Simulation summary

[r2SCAN+rVV10] Nb4SnTe [P4mm]: volume = 20.1 A^3/atom
[r²SCAN] AuGe5Te4 [R-3m]: volume = 24.7 A^3/atom
[TASK] InSiSe3 [P-31m]: calculated direct–fundamental bandgap difference (TASK) = 0.44 eV
[r²SCAN] Ra4Pb3Sn [Pmm2]: elastic shear modulus = 14 GPa, E = 35 GPa
[r²SCAN] MgNbB4 [P6/mmm]: elastic shear modulus = 180 GPa, E = 417 GPa
[r²SCAN] Ba3C4N2 [P21/c]: elastic shear modulus = 20 GPa, E = 52 GPa
[r²SCAN] Te2Se(010) surface [P2/c]: ionization energy = 5.41 eV
[Ziman's formula (on r2SCAN's electron-phonon coupling, with PBEsol's spin-orbit correction)] Zr2SnGeTe2 [P4/nmm], spin-orbit: if heavy: r2SCAN phonon-limited temperature coefficient of resistivity α at room temperature with any correction for spin-orbit coupling = 0.358 % per K